Computed values

r2SCAN predicts that Ga-site Re in hexagonal YGaO3 (#185) (1 in 6) (remark: doubtful) has a largest atomic spin magnetic moment of 2.063 μ_B.
r2SCAN predicts that the (110) InMnI3 surface (#12) (8.5 Å film) (remark: not the ground state) has a largest atomic spin magnetic moment of 4.402 μ_B.
r2SCAN gives O-site N (5-fold site) in Ca6TiO8 (#225) (12.5% N) (remark: doubtful: two programs disagree under PBEsol) a largest atomic spin magnetic moment of 0.515 μ_B.
r2SCAN predicts that CdCrF6 (#148) has a largest atomic spin magnetic moment of 1.726 μ_B.
mBEEF gives the (10-10) Cs2LiCrBr6 surface (#164) (19.3 Å film) a largest atomic spin magnetic moment of 3.093 μ_B.
r2SCAN gives the (110) TiMnCoGe surface (#216) (4.1 Å film) (remark: doubtful) a largest atomic spin magnetic moment of 3.362 μ_B.
PBEsol+SOC predicts that ZrTiI5Br (#8) (remark: doubtful: the k-mesh, or the interpolation on it, may be too coarse) has a largest atomic spin magnetic moment of 0.669 μ_B.
r2SCAN gives In2MnZr2S6 (#12) (remark: not the ground state) a largest atomic spin magnetic moment of 4.436 μ_B.
r2SCAN predicts that Nb-site Al in fergusonite lanthanum niobate (1 in 4) (remark: doubtful) has a largest atomic spin magnetic moment of 0.645 μ_B.
PBEsol gives the (100) La2FeAlO6 surface (#87) (8.1 Å film) (remark: not the ground state; doubtful: the result may have an error that comes from the set-up or the analysis) a largest atomic spin magnetic moment of 3.822 μ_B.
PBEsol gives a (110)-cut slab of Mn2Fe3Co2 (about 11 Å thick (on the ordered crystal's own axes), with Pt for the outermost Co) (remark: doubtful) a largest atomic spin magnetic moment of 2.619 μ_B.
HSE06 predicts that KCrTe2 (#166) has a largest atomic spin magnetic moment of 3.411 μ_B.